Calculated properties

HSE06 gives trigonal CsKTeSe (space group P3m1, trigonal) (under uniaxial strain of +2.4% in the [11-20] direction) a theoretical band-gap energy of 1.53 eV.